Computed values

r2SCAN+rVV10 gives polar Pca2₁ Hf₀.₅Zr₀.₅O₂ containing Mg on 3.12% of cation sites together with compensating O-site vacancies on 1.56% of O sites (ε = +3% (biaxial), (001) film, Zr₁₆Hf₁₅MgO₆₃ SQS supercell, uniform P reversal, spacer and polar layers trading places) (remark: not checked against measurements) an energy of the switched state relative to the initial state, with the dopant sites unchanged of 7.3 meV per formula unit and a half the switched polarization along c of 37.2 μC cm⁻².
r2SCAN+rVV10 gives polar Pca2₁ Hf₀.₅Zr₀.₅O₂ containing Be on 3.12% of cation sites together with compensating O-site vacancies on 1.56% of O sites (ε = +2% (biaxial), (111) film, Zr₁₆Hf₁₅BeO₆₃ SQS supercell, uniform P reversal, spacer and polar layers trading places) (remark: not checked against measurements) an energy of the switched state relative to the initial state, with the dopant sites unchanged of 0.0 meV per formula unit, a half the switched polarization along c of 41.8 μC cm⁻² and an OOP spontaneous polarization of 23.7 μC cm⁻².
DFT-PBEsol predicts that polar orthorhombic (Pca21) HfO2 with La on 9.38% of the cation sites and V on 9.38% of the cation sites (stress-free, one quasi-random Hf26La3V3O64 cell, uniform polarization reversal through the tetragonal structure) (remark: not checked against measurements; the polar phase is strongly distorted) has an energy of the switched state relative to the initial state, with the dopant sites unchanged of 18.8 meV per formula unit and a half the switched polarization along c of 35.4 μC cm⁻².
DFT (r2SCAN) predicts that Mg and Hf co-doped wurtzite Al₀.₆₇Sc₀.₃₃N (4.17% and 4.17% of cation sites, respectively) (stress-free, one Al₂₈Sc₁₆Hf₂Mg₂N₄₈ SQS, homogeneous ferroelectric reversal along the path through the layered-hexagonal nonpolar reference) (remark: not checked against measurements) has an energy of the switched state relative to the initial state, with the dopant sites unchanged of 7.0 meV per formula unit and a half the switched polarization along c of 105.3 μC cm⁻².
DFT-PBEsol predicts that Pca2_1 HfO₂:Mg with 3.12% Mg on the cation sublattice and 1.56% compensating plus 1.56% uncompensated V_O on the O sublattice (0 GPa, one Hf₃₁MgO₆₂ quasirandom supercell, spatially uniform +P to −P switching, tetragonal pathway) (remark: not checked against measurements) has an energy of the switched state relative to the initial state, with the dopant sites unchanged of 17.3 meV per formula unit and a half the switched polarization along c of 50.6 μC cm⁻².
r2SCAN+rVV10 predicts that cation-codoped polar orthorhombic HfO₂ containing Sr (3.12% of cation sites) and W (3.12% of cation sites) (stress-free, one SQS (Hf₃₀SrWO₆₄), homogeneous switching, polar layers become spacers and spacers become polar) (remark: not checked against measurements) has an energy of the switched state relative to the initial state, with the dopant sites unchanged of 0.9 meV per formula unit and a half the switched polarization along c of 53.1 μC cm⁻².
r2SCAN+rVV10 gives cation-codoped polar orthorhombic HfO₂ containing Y (12.5% of cation sites) and W (6.25% of cation sites) (stress-free, one SQS (Hf₂₆Y₄W₂O₆₄), homogeneous switching, polar layers become spacers and spacers become polar) (remark: not checked against measurements) an energy of the switched state relative to the initial state, with the dopant sites unchanged of 6.5 meV per formula unit and a half the switched polarization along c of 48.8 μC cm⁻².
DFT (LDA) predicts that polar orthorhombic (Pca21) Hf0.25Zr0.75O2 with Si on 3.12% of the cation sites (stress-free, one quasi-random Zr24Hf7SiO64 cell, uniform polarization reversal with the polar and spacer layers swapping roles) (remark: not checked against measurements) has an energy of the switched state relative to the initial state, with the dopant sites unchanged of 1.0 meV per formula unit and a half the switched polarization along c of 51.5 μC cm⁻².
DFT (r2SCAN) predicts that polar orthorhombic (Pca21) HfO2 with La on 6.25% of the cation sites, compensating vacancies on 1.56% of the O sites and uncompensated vacancies on 1.56% of the O sites (stress-free, one quasi-random Hf30La2O62 cell, uniform polarization reversal with the polar and spacer layers swapping roles) (remark: not checked against measurements; an electronic state is unsure) has an energy of the switched state relative to the initial state, with the dopant sites unchanged of 25.5 meV per formula unit and a half the switched polarization along c of 42.1 μC cm⁻².
DFT (LDA) gives polar Pca2₁ ZrO₂ containing In on 6.25% of cation sites together with compensating O-site vacancies on 1.56% of O sites (ε = +2% (biaxial), (001) film, Zr₃₀In₂O₆₃ SQS supercell, uniform P reversal, spacer and polar layers trading places) (remark: not checked against measurements) an energy of the switched state relative to the initial state, with the dopant sites unchanged of 6.6 meV per formula unit and a half the switched polarization along c of 47.0 μC cm⁻².
DFT (r2SCAN) gives Pca2_1 ZrO₂:Sc with 6.25% Sc on the cation sublattice and 1.56% compensating plus 3.12% uncompensated V_O on the O sublattice (stress-free, one SQS (Zr₃₀Sc₂O₆₁), homogeneous switching, polar layers become spacers and spacers become polar) (remark: not checked against measurements) an energy of the switched state relative to the initial state, with the dopant sites unchanged of 19.3 meV per formula unit.
DFT (LDA) predicts that polar Pca2₁ HfO₂ containing Be on 3.12% of cation sites together with compensating O-site vacancies on 1.56% of O sites (ε = 0% (biaxial), (111) film, Hf₃₁BeO₆₃ SQS supercell, uniform P reversal, spacer and polar layers trading places) (remark: not checked against measurements) has an energy of the switched state relative to the initial state, with the dopant sites unchanged of -4.3 meV per formula unit and a half the switched polarization along c of 50.5 μC cm⁻².
DFT (r2SCAN) gives polar orthorhombic (Pca21) Hf0.5Zr0.5O2 with Y on 3.12% of the cation sites and H on 1.56% of the anion sites (stress-free, one quasi-random Zr16Hf15YO63H cell, uniform polarization reversal with the polar and spacer layers swapping roles) (remark: not checked against measurements) an energy of the switched state relative to the initial state, with the dopant sites unchanged of 10.3 meV per formula unit and a half the switched polarization along c of 50.3 μC cm⁻².
DFT (r2SCAN) predicts that polar orthorhombic (Pca21) Hf0.5Zr0.5O2 with Ti on 12.5% of the cation sites ((001) film at 0% biaxial strain, one quasi-random Hf14Zr14Ti4O64 cell, uniform polarization reversal through the tetragonal structure) (remark: not checked against measurements; the tetragonal structure is distorted) has an energy of the switched state relative to the initial state, with the dopant sites unchanged of 5.3 meV per formula unit and a half the switched polarization along c of 48.8 μC cm⁻².
DFT-PBEsol predicts that cation-codoped polar orthorhombic HfO₂ containing Sr (3.12% of cation sites) and Mo (3.12% of cation sites) (stress-free, one SQS (Hf₃₀SrMoO₆₄), homogeneous switching, polar layers become spacers and spacers become polar) (remark: not checked against measurements) has an energy of the switched state relative to the initial state, with the dopant sites unchanged of 1.3 meV per formula unit and a half the switched polarization along c of 53.2 μC cm⁻².
DFT-PBEsol predicts that polar Pca2₁ HfO₂ containing Sc on 6.25% of cation sites together with compensating O-site vacancies on 1.56% of O sites (ε = +1% (biaxial), (111) film, Hf₃₀Sc₂O₆₃ SQS supercell, uniform P reversal, spacer and polar layers trading places) (remark: not checked against measurements) has an energy of the switched state relative to the initial state, with the dopant sites unchanged of 9.4 meV per formula unit and a half the switched polarization along c of 48.2 μC cm⁻².
DFT-PBEsol gives Pca2_1 ZrO₂:La with 6.25% La on the cation sublattice and 1.56% compensating plus 3.12% uncompensated V_O on the O sublattice (stress-free, one SQS (Zr₃₀La₂O₆₁), homogeneous switching, polar layers become spacers and spacers become polar) (remark: not checked against measurements; an electronic state is unsure) an energy of the switched state relative to the initial state, with the dopant sites unchanged of 25.3 meV per formula unit and a half the switched polarization along c of 48.5 μC cm⁻².